{"compound": "Ta at the Σ3(111)[11̄0] symmetric tilt CTB of fcc Rh", "system": "Rh-site substitution, solute areal density 5.33 nm⁻²", "method": "DFT (r2SCAN)", "shortest Ta-Rh distance [Å]": 2.68, "Bader charge of the Ta solute [e]": 1.60, "expansion normal to the boundary, relative to the clean one [Å]": 0.08}